Q: What does r2SCAN on r2SCAN+rVV10 geometries give for a surface Ni atom (bonded to 5 Si, and to Ga of the adsorbate; 0.1 Å below the adsorbate-free surface's top heavy atom) beside reacted GaEt3 (split into C2H5Ga (on Ni) and 2 × C2H5 (on Si)) on bare NiSi(010), in the setting Pnma, whose b is the shortest axis (coverage 0.89 per nm²) (remark: the thin slab distorts; the surface is metastable, as it has a lower form; other products may be lower)?
A: The Bader effective charge of nickel in the ground state is -0.41 e and the Bader charge of Ni with the core hole (hole charge included) is -0.06 e.